Compound; Space group; Case; Functional; Remark; Result
tetragonal dititanium nitride; P4₂/mnm, #136; Al interstitial migration; r²SCAN; -; "Al magnetic moment in the lowest-energy configuration 0.0 μ_B; ground-state relaxation volume 12.9 Å³; closest Al-Ti contact in the lowest-energy structure 2.32 Å; closest Al-N contact in the lowest-energy structure 2.66 Å"
gas-phase CH₄ activation by CuCl through oxidative addition to yield CuH(CH₃)Cl; -; -; PW6B95-D3(BJ)//ωB97X-D3(BJ); the same calculation in ωB97M-V missed its lab check on activation energies; enthalpy barrier at 298 K with respect to the free reactants on the triplet potential energy surface 339.0 kJ/mol
beta-Mo₂N (001) (clean surface); -; -; PBEsol ΔSCF on r2SCAN+rVV10 geometries; its lab check passed, but had no case like this; Fermi-referenced N 1s binding energy of the interior line in the bulk, calibrated using one measured line 398.41 eV
a-GaZnO (Ga:Zn = 1:1); -; "Ga atom (neighbours O at 1.83 and 1.89 Å; H at 1.56 Å; nearest metal Zn at 2.54 Å; 1.56 Å from the defect) with the most spin in its sphere at an O vacancy holding one H (charge 0; as H on metal; the missing O was bonded to 1 Ga and 2 Zn; nearest metals Ga at 1.6 Å, Zn at 1.7 Å, Zn at 2.3 Å, Ga at 3.2 Å and Ga at 3.4 Å)"; r²SCAN; "a learned potential made the glass; this form is never the stable one in HSE06"; "site-projected s spin magnetisation (PAW sphere) 0.036 electrons; p-orbital spin population in the atom's PAW sphere 0.114 electrons; nd↑ − nd↓ in the atom's PAW sphere 0.013 electrons"
La-doped tetragonal (P42/nmc) Hf₀.₅Zr₀.₅O₂ with La on 12.5% of cation sites and compensating vacancies on 3.12% of O sites; -; clamped to the polar phase's (111) plane at -2% biaxial strain, in its own lowest orientation, one quasi-random Hf14Zr14La4O62 cell; r2SCAN+rVV10; the tetragonal cell is distorted, and is tetragonal only on average; "mean Born effective charge on La atoms 4.23 e; mean Born effective charge on Hf atoms 5.23 e; mean Born effective charge on Zr atoms 5.35 e; mean Born effective charge on O atoms -2.66 e"
Al(C₂H₅)₃_ad → Al(C₂H₅)₂_ad + C₂H₅_ad on O-precovered RuAl(100) (Al-term., 15.8 O_ad/nm²); -; 1.07 nm² cell; harmonic transition-state theory on RPBE//rev-vdW-DF2; "the surface itself rearranges; may include a further rebuilding of the surface; may be too fast, as any rise to the separated fragments isn't counted"; log10 of the reactive sticking coefficient at 300 °C, neglecting site blocking by the layer -1.8
Si2N2O; Cmc21; vacancy of O, charge +1, spin 1/2, about Cs symmetry; PBEsol on HSE06 geometries; this charge is never the stable one; "total net spin on nitrogen atoms 0.36 electrons; total net spin on oxygen atoms 0.04 electrons; total net spin on silicon atoms 0.60 electrons"
(010) 180° DW in polar Pca21-phase ZrO₂; -; with the tetragonal pattern kept and the polar layers shifted by half a cell; HSE06 on r2SCAN+rVV10 geometries; not checked against measurements; "domain wall energy per unit area 242.1 mJ/m²; rigid-wall hopping barrier for one step, O staying in its cation tetrahedron 53.4 mJ/m²"
a-Hf₂Si₂O₅N₂; -; reaction Hf-N + NH3 → Hf-NH2 + H-N of one molecule with one Hf-N bond, at one 2.33 Å bond picked as typical, with the attacked Hf bonded to 6 O and 1 N, and the leaving N to 1 Si and 3 Hf at angles of 90°, 101° and 114° to the bond; r2SCAN+rVV10; "barely checked against measurements; a learned potential made the glass; other bonds change too; probably about 0.2 eV too low, to judge by coupled cluster on molecules; the search is unsure in glasses with a metal; includes a lasting rearrangement of the glass"; transition-state energy relative to the gas-phase molecule and pristine glass 1.85 eV
isolated neutral Tc–Pt atom pair; -; lowest electronic state found, relative to the separate atoms; scalar-relativistic PBE0; not checked against measurements; "interaction potential at an internuclear distance of 0.4 Å 7629.7 eV; interaction potential at an internuclear distance of 0.45 Å 5302.6 eV; interaction potential at an internuclear distance of 0.5 Å 3761.9 eV; interaction potential at an internuclear distance of 0.6 Å 2042.8 eV; interaction potential at an internuclear distance of 0.7 Å 1178.4 eV; interaction potential at an internuclear distance of 0.8 Å 689.9 eV"
SiH₃(NiPr₂) adsorbed on Si-CH₃-terminated a-SiO₂ (4.1 Si-CH₃ nm⁻²); -; coverage 0.69 per nm², intact; r2SCAN+rVV10; one small patch, and a learned potential made the glass; "Bader net charge on the adsorbed molecule or its fragments 0.02 e; vacuum energy level shift on adsorption -0.11 eV"
N on O's site in amorphous In-Ga-Zn oxide (In:Ga:Zn = 5:1:6); -; at an O site originally bonded to Ga at 1.82 Å, In at 2.15 Å, In at 2.16 Å, Fermi level at the conduction band minimum, against ½N2 and ½O2; HISS; "a learned potential made the glass; not checked against measurements, and a related check on crystals missed; one site in one model; may include the glass's own relaxation"; "ΔEf (charge +1) 5.09 eV; ΔEf (charge -1) 4.06 eV"